| formula | symmetry | functional | result |
|---|---|---|---|
| Ga2S2Te | Cc | DFT-r2SCAN | hole mass (harmonic mean over directions) 0.670 m_e |
| cesium rubidium sodium arsenide Cs3RbNa2As2 | P3m1, #156 | DFT-PBEsol | hole mass (harmonic mean over directions) 2.308 m_e; shear modulus (Hill average) 7.37 GPa; Young's modulus (Hill average) 18.38 GPa; highest zone-centre vibration of the computed cell 146.7 cm⁻¹; energy of mixing from Rb2NaAs and Cs2NaAs in the P63/mmc structure 3.038 meV/atom; Poisson's ratio (Hill average) 0.247 |
| sodium beryllium phosphide NaBeP | P-6m2, #187 | DFT-PBEsol | hole mass (harmonic mean over directions) 0.592 m_e; shear modulus (Hill average) 34.49 GPa; Young's modulus (Hill average) 85.06 GPa; elastic constant C11 177.5 GPa; elastic constant C12 41.98 GPa |
| Cd5HgTe6 | C2 | DFT-r2SCAN | hole mass (harmonic mean over directions) 0.170 m_e |